Computed values

LuO2 (space group C2/m), (010) surface, 5.3 Å film by r²SCAN -> surface energy 1.68 J m⁻²
Mg₃Au₂In (space group P4/mmm), (1 1 0) surface plane, film 9.4 angstroms in thickness by GGA-PBEsol -> surface energy 0.83 J m⁻²
perovskite yttrium chromite, (0 0 1) surface plane, film 5.2 angstroms in thickness by CHGNet 0.3.0 (machine-learned potential) (remark: not the ground state) -> surface energy 1.12 J m⁻²
inverse Heusler Fe₂CoSi, (1 1 0) surface plane, film 5.9 angstroms in thickness by r²SCAN -> surface energy 2.30 J m⁻²
Sc₅PdGa₄ (space group P4/mmm), (1 1 0) surface plane, film 4.7 angstroms in thickness by PET-OMAD-S (machine-learned potential) -> surface energy 1.31 J m⁻²
SrTeO4 (space group P2/c), (010) surface, 12.1 Å film by LDA (remark: doubtful: it includes the strain energy of another functional's geometry) -> surface energy 0.56 J m⁻²
La2Pd6Sn (space group P-3m1), (10-11) surface, 7.7 Å film by PET-OMAD-S (machine-learned potential) -> surface energy 1.16 J m⁻²
orthorhombic antiperovskite Ba₃SiO, (0 0 1) surface plane, film 14.8 angstroms in thickness by r²SCAN+rVV10 -> surface energy 0.60 J m⁻²
SrTlO2Br (space group P21/m), (001) surface, 16.4 Å film by PET-OMat-S (machine-learned potential) -> surface energy 0.42 J m⁻²
TaCo₆Al₅ (space group Cmmm), (0 1 0) surface plane, film 12.2 angstroms in thickness by HSE (remark: doubtful: it includes the strain energy of another functional's geometry) -> surface energy 1.96 J m⁻²
CrB-type scandium monosilicide, (1 0 0) surface plane, film 9.9 angstroms in thickness by LDA (remark: doubtful: it includes the strain energy of another functional's geometry) -> surface energy 2.14 J m⁻²
IrRh₃ (space group Pm-3m), (1 1 1) surface plane, film 10.9 angstroms in thickness by PET-MAD-S 1.6 (machine-learned potential) -> surface energy 2.35 J m⁻²
TaNbWMo (space group P4mm), (1 1 0) surface plane, film 4.5 angstroms in thickness by r²SCAN -> surface energy 2.95 J m⁻²
Sc₅As₄Se (space group I4/m), (1 1 0) surface plane, film 6.0 angstroms in thickness by LDA (remark: doubtful: it includes the strain energy of another functional's geometry) -> surface energy 1.42 J m⁻²
FePt₂Zn (space group P4/mmm), (1 1 0) surface plane, film 9.8 angstroms in thickness by SevenNet-0 (machine-learned potential) -> surface energy 0.99 J m⁻²
Ca₂Au₆Sb (space group P-3m1), (10-10) surface plane, film 16.5 angstroms in thickness by SevenNet-l3i5 (machine-learned potential) -> surface energy 0.63 J m⁻²
lithium oxide (space group P4₂/mnm), (1 1 0) surface plane, film 12.1 angstroms in thickness by LDA (remark: doubtful: it includes the strain energy of another functional's geometry) -> surface energy 0.80 J m⁻²
Ir3Zn (space group P-6m2), (11-20) surface, 8.2 Å film by GGA-PBEsol -> surface energy 2.80 J m⁻²
Hf3Cu (space group P4/mmm), (110) surface, 8.8 Å film by r²SCAN -> surface energy 1.91 J m⁻²
Y₂ScIn₂ (space group P4/mbm), (1 0 0) surface plane, film 7.8 angstroms in thickness by r²SCAN+D3(BJ) -> surface energy 1.58 J m⁻²
CaRuNiSi₂ (space group I-4m2), (1 0 0) surface plane, film 7.9 angstroms in thickness by BEEF-vdW (remark: doubtful: it includes the strain energy of another functional's geometry) -> surface energy 1.68 J m⁻²
Na₂BaSiSe₄ (space group I-42m), (1 0 0) surface plane, film 7.4 angstroms in thickness by r²SCAN -> surface energy 0.36 J m⁻²
Ta₅Cu (space group C2/m), (1 1 0) surface plane, film 6.4 angstroms in thickness by r²SCAN+SOC (remark: doubtful: it includes the strain energy of another functional's geometry) -> surface energy 2.83 J m⁻²
ZrTiSiGe (space group Pm), (0 1 0) surface plane, film 9.2 angstroms in thickness by HSE (remark: doubtful: it includes the strain energy of another functional's geometry) -> surface energy 1.70 J m⁻²